{"formula": "α-cristobalite SiO2(101), θ(F) = 4.9 nm⁻²", "case": "ligand transfer F* + BF2Cl → Cl* + BF3, which hands Cl to a top Si atom (originally bonded to 3 O and 1 F), 1.63 nm² cell", "xc": "transition-state theory on HSE06-D3(BJ)//r²SCAN+rVV10", "remark": "r2SCAN+rVV10 missed its lab check on barriers", "log10 of the rate of crossing the barrier in s⁻¹ (from the gas at 1 Torr, per free site, 150 °C)": -12.1, "log10 of the rate of crossing the barrier in s⁻¹ (from the gas at 1 Torr, per free site, 250 °C)": -9.6, "log10 of the rate of crossing the barrier in s⁻¹ (from the gas at 1 Torr, per free site, 350 °C)": -7.9, "log10 of the rate constant of crossing the barrier in s⁻¹ (from the adsorbed state, 150 °C)": -4.1, "log10 of the rate constant of crossing the barrier in s⁻¹ (from the adsorbed state, 250 °C)": -1.2, "log10 of the rate constant of crossing the barrier in s⁻¹ (from the adsorbed state, 350 °C)": 0.8}